First-principles data

formula; functional; remark; substitution energy (Sn taken from solid α-Sn, Rh returned to solid Rh) [eV]; segregation energy (from the like site 3.7 Å deep, negative if this site is favored) [eV]
one Sn dopant at a first-layer Rh lattice site of the Rh(100) slab; BEEF-vdW on rescaled rev-vdW-DF2 geometries; the same calculation in rev-vdW-DF2 missed its lab check on pure metals; -1.95; -1.38